Calculated properties

With HISS, we obtain for oxygen vacancy (V_O) in the vicinity of the SiO₂/Si(110) interface (5.5 Å into the amorphous SiO2 from interface 2, at a site bonded to 2 Si) (remark: one site in one model; shallow levels aren't counted) a Fermi-level-independent charge state within the band gap of Si of 0.00 e.
With HSE06, we obtain for a complex of added H and an N dangling bond (two Si nearest neighbors) in the vicinity of the Si₄O₅N₂/Si(001) interface (4.5 Å into the amorphous Si4O5N2 from interface 2) (remark: one site in one model; shallow levels aren't counted; a lower structure may be missing) a Fermi-level-independent charge state within the band gap of Si of 0.00 e.